Calculations on solid C3H9NOSi (SMILES CC(C)=NO[SiH3]) (molecular crystal, space group P21/c, 4 formula units per primitive cell) with PBE0-D4//rev-vdW-DF2 (remark: the same calculation in rev-vdW-DF2 missed its lab check on differences between like compounds; melting and decomposition are ignored) yield a log10 of the vapor pressure in Pa (-75 °C) of 1.0, a log10 of the vapor pressure in Pa (-25 °C) of 4.0, a log10 of the vapor pressure in Pa (25 °C) of 5.9 and a sublimation temperature at a vapor pressure of 1 Torr of 214 K.

With rev-vdW-DF2, we obtain for solid Mo(C8H10)(CO)3 (C8H10 has SMILES Cc1cccc(C)c1) (molecular solid, P21/m, 2 f.u. per primitive cell, assumed isostructural with the chromium analogue) (remark: this method missed its lab check on differences between like compounds; melting and decomposition are ignored; this method overstates metal-organics' vapor pressures, on average over tenfold; this functional's sublimation energies depend on the pseudopotentials) a log10 of the vapor pressure in Pa (25 °C) of -2.4, a log10 of the vapor pressure in Pa (75 °C) of 0.2, a log10 of the vapor pressure in Pa (125 °C) of 2.2, a log10 of the vapor pressure in Pa (175 °C) of 3.7 and a sublimation temperature at a vapor pressure of 1 Torr of 397 K.

Calculations on Ta2I10(s) (hypothetical P-1 molecular crystal with the packing of its Nb counterpart, primitive cell with Z = 1) with PBE0-D4//rev-vdW-DF2 (remark: the same calculation in rev-vdW-DF2 missed its lab check on differences between like compounds; melting and decomposition are ignored; the crystal's vibrations may need more k-points) yield a log10 of the vapor pressure in Pa (25 °C) of -9.1, a log10 of the vapor pressure in Pa (225 °C) of 0.6, a log10 of the vapor pressure in Pa (275 °C) of 1.9, a log10 of the vapor pressure in Pa (325 °C) of 3.0 and a sublimation temperature at a vapor pressure of 1 Torr of 556 K.

Calculations on solid Ga(C7H9N)Cl3 (C7H9N has SMILES Cc1cncc(C)c1) (molecular crystal, sp. gr. P-1, Z(primitive) = 2) with rev-vdW-DF2 (remark: this method missed its lab check on differences between like compounds; melting and decomposition are ignored; this method overstates metal-organics' vapor pressures, on average over tenfold; a very soft mode may overstate the entropy and pressure; this functional's sublimation energies depend on the pseudopotentials) yield a log10 of the vapor pressure in Pa (25 °C) of -3.6, a log10 of the vapor pressure in Pa (100 °C) of 0.5, a log10 of the vapor pressure in Pa (150 °C) of 2.4, a log10 of the vapor pressure in Pa (200 °C) of 3.8 and a sublimation temperature at a vapor pressure of 1 Torr of 416 K.

Calculations on solid C10H32Si6 (SMILES C[SiH]1[Si](C)(C)[Si](C)(C)[SiH](C)[Si](C)(C)[Si]1(C)C) (molecular crystal, sp. gr. P21/c, Z(primitive) = 2) with rev-vdW-DF2 (remark: this method missed its lab check on differences between like compounds; melting and decomposition are ignored; this functional's sublimation energies depend on the pseudopotentials) yield a log10 of the vapor pressure in Pa (25 °C) of -1.5, a log10 of the vapor pressure in Pa (50 °C) of -0.1, a log10 of the vapor pressure in Pa (100 °C) of 2.2, a log10 of the vapor pressure in Pa (150 °C) of 3.9 and a sublimation temperature at a vapor pressure of 1 Torr of 371 K.

With PBE0-D4//rev-vdW-DF2, we obtain for solid Ni(C7H14NS2)2 (C7H14NS2 has SMILES CCCN(CCC)C(=S)[S-]) (ordered model of a disordered molecular solid, P-1 symmetry, primitive-cell Z = 2) (remark: the same calculation in rev-vdW-DF2 missed its lab check on differences between like compounds; melting and decomposition are ignored; this method overstates metal-organics' vapor pressures, on average over tenfold; a very soft mode may overstate the entropy and pressure) a log10 of the vapor pressure in Pa (25 °C) of -8.1, a log10 of the vapor pressure in Pa (200 °C) of 2.3, a log10 of the vapor pressure in Pa (250 °C) of 4.0, a log10 of the vapor pressure in Pa (300 °C) of 5.3 and a sublimation temperature at a vapor pressure of 1 Torr of 469 K.

With r²SCAN+rVV10//rev-vdW-DF2, we obtain for solid Si3O3Cl6 (SMILES Cl[Si]1(Cl)O[Si](Cl)(Cl)O[Si](Cl)(Cl)O1) (molecular crystal, sp. gr. P-1, Z(primitive) = 2) (remark: the same calculation in rev-vdW-DF2 missed its lab check on differences between like compounds; melting and decomposition are ignored) a log10 of the vapor pressure in Pa (-25 °C) of -0.8, a log10 of the vapor pressure in Pa (25 °C) of 1.9, a log10 of the vapor pressure in Pa (75 °C) of 3.9 and a sublimation temperature at a vapor pressure of 1 Torr of 302 K.

With PBE0-D4//rev-vdW-DF2, we obtain for solid Mo(C2HF2N)(CO)5 (C2HF2N has SMILES [C-]#[N+]C(F)F) (molecular crystal, space group P-1, 2 formula units per primitive cell, hypothetical packing copied from the Cr analogue) (remark: the same calculation in rev-vdW-DF2 missed its lab check on differences between like compounds; melting and decomposition are ignored; this method overstates metal-organics' vapor pressures, on average over tenfold; a very soft mode may overstate the entropy and pressure) a log10 of the vapor pressure in Pa (-75 °C) of -2.1, a log10 of the vapor pressure in Pa (-25 °C) of 2.2, a log10 of the vapor pressure in Pa (25 °C) of 5.1 and a sublimation temperature at a vapor pressure of 1 Torr of 247 K.

With r²SCAN-D4//rev-vdW-DF2, we obtain for solid In(C4H10NO)(Me)2 (C4H10NO has SMILES CNCCC[O-]) (molecular crystal, space group P21, 2 formula units per primitive cell, hypothetical packing copied from the Ga analogue) (remark: the same calculation in rev-vdW-DF2 missed its lab check on differences between like compounds; melting and decomposition are ignored; this method overstates metal-organics' vapor pressures, on average over tenfold; the real compound may be bridged, and far less volatile; a very soft mode may overstate the entropy and pressure) a log10 of the vapor pressure in Pa (25 °C) of -2.9, a log10 of the vapor pressure in Pa (100 °C) of 1.0, a log10 of the vapor pressure in Pa (150 °C) of 2.8, a log10 of the vapor pressure in Pa (200 °C) of 4.3 and a sublimation temperature at a vapor pressure of 1 Torr of 402 K.

With PBE0-D4//rev-vdW-DF2, we obtain for solid Al(C7H13N2)(Me)2 (C7H13N2 has SMILES CN=C(C)C=C(C)[N-]C) (molecular crystal, space group Pmmn, 2 formula units per primitive cell) (remark: the same calculation in rev-vdW-DF2 missed its lab check on differences between like compounds; melting and decomposition are ignored; this method overstates metal-organics' vapor pressures, on average over tenfold) a log10 of the vapor pressure in Pa (25 °C) of 0.8, a log10 of the vapor pressure in Pa (50 °C) of 2.0, a log10 of the vapor pressure in Pa (100 °C) of 3.8, a log10 of the vapor pressure in Pa (150 °C) of 5.3 and a sublimation temperature at a vapor pressure of 1 Torr of 327 K.

Calculations on Re2(CO)10(s) (molecular crystal, sp. gr. C2/c, Z(primitive) = 2) with r²SCAN-D4//rev-vdW-DF2 (remark: the same calculation in rev-vdW-DF2 missed its lab check on differences between like compounds; melting and decomposition are ignored; this method overstates metal-organics' vapor pressures, on average over tenfold) yield a log10 of the vapor pressure in Pa (-25 °C) of -2.6, a log10 of the vapor pressure in Pa (25 °C) of 0.7, a log10 of the vapor pressure in Pa (75 °C) of 3.0 and a sublimation temperature at a vapor pressure of 1 Torr of 328 K.

With r²SCAN-D4//rev-vdW-DF2, we obtain for solid Ir(C6H10)(C5H5) (C6H10 has SMILES C=C(C)C(=C)C) (molecular solid, P21/c, 4 f.u. per primitive cell, assumed isostructural with the cobalt analogue) (remark: the same calculation in rev-vdW-DF2 missed its lab check on differences between like compounds; melting and decomposition are ignored; this method overstates metal-organics' vapor pressures, on average over tenfold) a log10 of the vapor pressure in Pa (25 °C) of 1.3, a log10 of the vapor pressure in Pa (75 °C) of 3.3, a log10 of the vapor pressure in Pa (125 °C) of 4.8 and a sublimation temperature at a vapor pressure of 1 Torr of 317 K.

With r²SCAN+rVV10//rev-vdW-DF2, we obtain for Mn(CO)4(NO)(s) (molecular crystal, sp. gr. C2/c, Z(primitive) = 2) (remark: the same calculation in rev-vdW-DF2 missed its lab check on differences between like compounds; melting and decomposition are ignored; the crystal's bond lengths may be wrong, to judge by measurements) a log10 of the vapor pressure in Pa (-125 °C) of -6.9, a log10 of the vapor pressure in Pa (-75 °C) of -1.3, a log10 of the vapor pressure in Pa (-25 °C) of 2.0, a log10 of the vapor pressure in Pa (25 °C) of 4.2 and a sublimation temperature at a vapor pressure of 1 Torr of 250 K.

With rev-vdW-DF2, we obtain for solid Ce(C5HMe4)3 (C5HMe4 has SMILES Cc1c(C)c(C)[cH-]c1C) (molecular crystal, sp. gr. R-3, Z(primitive) = 2) (remark: this method missed its lab check on differences between like compounds; melting and decomposition are ignored; this method overstates metal-organics' vapor pressures, on average over tenfold; this functional's sublimation energies depend on the pseudopotentials) a log10 of the vapor pressure in Pa (25 °C) of -8.9, a log10 of the vapor pressure in Pa (200 °C) of 0.8, a log10 of the vapor pressure in Pa (250 °C) of 2.3, a log10 of the vapor pressure in Pa (300 °C) of 3.6 and a sublimation temperature at a vapor pressure of 1 Torr of 516 K.

Calculations on solid Al(hfac)3 (molecular solid, P21/c, 4 f.u. per primitive cell, assumed isostructural with the chromium analogue) with r²SCAN+rVV10//rev-vdW-DF2 (remark: the same calculation in rev-vdW-DF2 missed its lab check on differences between like compounds; melting and decomposition are ignored; a very soft mode may overstate the entropy and pressure) yield a log10 of the vapor pressure in Pa (-25 °C) of -8.8, a log10 of the vapor pressure in Pa (25 °C) of -3.6, a log10 of the vapor pressure in Pa (75 °C) of 0.1 and a sublimation temperature at a vapor pressure of 1 Torr of 383 K.

Calculations on Co2(CO)8(s) (molecular crystal, sp. gr. P21/m, Z(primitive) = 4) with r²SCAN-D4//rev-vdW-DF2 (remark: the same calculation in rev-vdW-DF2 missed its lab check on differences between like compounds; melting and decomposition are ignored; this method overstates metal-organics' vapor pressures, on average over tenfold) yield a log10 of the vapor pressure in Pa (-50 °C) of -2.7, a log10 of the vapor pressure in Pa (0 °C) of 1.0, a log10 of the vapor pressure in Pa (25 °C) of 2.3, a log10 of the vapor pressure in Pa (50 °C) of 3.5 and a sublimation temperature at a vapor pressure of 1 Torr of 294 K.

Calculations on solid Sn(tBu)Cl3 (molecular crystal, sp. gr. P21/m, Z(primitive) = 2) with r²SCAN+rVV10//rev-vdW-DF2 (remark: the same calculation in rev-vdW-DF2 missed its lab check on differences between like compounds; melting and decomposition are ignored) yield a log10 of the vapor pressure in Pa (25 °C) of 0.4, a log10 of the vapor pressure in Pa (75 °C) of 2.5, a log10 of the vapor pressure in Pa (125 °C) of 4.1 and a sublimation temperature at a vapor pressure of 1 Torr of 337 K.

Calculations on solid Co(tBu-amd)2 (molecular crystal, space group Aea2, 2 formula units per primitive cell) with PBE0-D4//rev-vdW-DF2 (remark: the same calculation in rev-vdW-DF2 missed its lab check on differences between like compounds; melting and decomposition are ignored; this method overstates metal-organics' vapor pressures, on average over tenfold; a very soft mode may overstate the entropy and pressure) yield a log10 of the vapor pressure in Pa (25 °C) of 2.7, a log10 of the vapor pressure in Pa (75 °C) of 5.1, a log10 of the vapor pressure in Pa (125 °C) of 7.0 and a sublimation temperature at a vapor pressure of 1 Torr of 289 K.

Calculations on solid Cu2(C7H12N3)2 (C7H12N3 has SMILES C1CN=C2[N-]CCCN2C1) (molecular crystal, space group P21/c, 2 formula units per primitive cell) with r²SCAN-D4//rev-vdW-DF2 (remark: the same calculation in rev-vdW-DF2 missed its lab check on differences between like compounds; melting and decomposition are ignored; this method overstates metal-organics' vapor pressures, on average over tenfold; a very soft mode may overstate the entropy and pressure) yield a log10 of the vapor pressure in Pa (25 °C) of -12.1, a log10 of the vapor pressure in Pa (250 °C) of 0.5, a log10 of the vapor pressure in Pa (300 °C) of 2.0, a log10 of the vapor pressure in Pa (350 °C) of 3.2 and a sublimation temperature at a vapor pressure of 1 Torr of 580 K.

With PBE0-D4//rev-vdW-DF2, we obtain for solid Al2(C6H12NO)2(Me)4 (C6H12NO has SMILES CC([O-])=NC(C)(C)C) (molecular crystal, space group C2) (remark: the same calculation in rev-vdW-DF2 missed its lab check on differences between like compounds; melting and decomposition are ignored; this method overstates metal-organics' vapor pressures, on average over tenfold) a log10 of the vapor pressure in Pa (25 °C) of 1.2, a log10 of the vapor pressure in Pa (75 °C) of 3.5, a log10 of the vapor pressure in Pa (125 °C) of 5.2 and a sublimation temperature at a vapor pressure of 1 Torr of 316 K.

With r²SCAN+rVV10//rev-vdW-DF2, we obtain for Ru3(CO)12(s) (molecular crystal, sp. gr. P21/c, Z(primitive) = 4) (remark: the same calculation in rev-vdW-DF2 missed its lab check on differences between like compounds; melting and decomposition are ignored) a log10 of the vapor pressure in Pa (0 °C) of -5.4, a log10 of the vapor pressure in Pa (25 °C) of -3.3, a log10 of the vapor pressure in Pa (50 °C) of -1.6, a log10 of the vapor pressure in Pa (100 °C) of 1.1 and a sublimation temperature at a vapor pressure of 1 Torr of 395 K.

With r²SCAN-D4//rev-vdW-DF2, we obtain for solid C4H14N2Si2 (SMILES CN(C)N1[SiH2]CC[SiH2]1) (molecular crystal, sp. gr. P21/c, Z(primitive) = 4) (remark: the same calculation in rev-vdW-DF2 missed its lab check on differences between like compounds; melting and decomposition are ignored) a log10 of the vapor pressure in Pa (-50 °C) of 0.6, a log10 of the vapor pressure in Pa (0 °C) of 3.4, a log10 of the vapor pressure in Pa (25 °C) of 4.5, a log10 of the vapor pressure in Pa (50 °C) of 5.3 and a sublimation temperature at a vapor pressure of 1 Torr of 247 K.

With r²SCAN+rVV10//rev-vdW-DF2, we obtain for solid In(Me)3 (molecular crystal, sp. gr. P42/n, Z(primitive) = 8) (remark: the same calculation in rev-vdW-DF2 missed its lab check on differences between like compounds; melting and decomposition are ignored; the crystal has an imaginary mode; a very soft mode may overstate the entropy and pressure) a log10 of the vapor pressure in Pa (-75 °C) of -4.6, a log10 of the vapor pressure in Pa (-25 °C) of -0.7, a log10 of the vapor pressure in Pa (25 °C) of 1.8 and a sublimation temperature at a vapor pressure of 1 Torr of 305 K.

Calculations on solid Rh(C5Me5)(cod) (molecular solid, P21/c, 4 f.u. per primitive cell, assumed isostructural with the cobalt analogue) with PBE0-D4//rev-vdW-DF2 (remark: the same calculation in rev-vdW-DF2 missed its lab check on differences between like compounds; melting and decomposition are ignored; this method overstates metal-organics' vapor pressures, on average over tenfold; a very soft mode may overstate the entropy and pressure) yield a log10 of the vapor pressure in Pa (25 °C) of 0.4, a log10 of the vapor pressure in Pa (75 °C) of 2.7, a log10 of the vapor pressure in Pa (125 °C) of 4.4, a log10 of the vapor pressure in Pa (175 °C) of 5.7 and a sublimation temperature at a vapor pressure of 1 Torr of 335 K.